Simulation summary

[rev-vdW-DF2] CH2CHC(O)CHCHCCH on Mo(110): shortest bond from adsorbate C to surface Mo = 2.19 Å, shortest bond from adsorbate O to surface Mo = 2.08 Å, longest C-C bond length within the adsorbate = 1.51 Å, C-O bond length within the adsorbate = 1.37 Å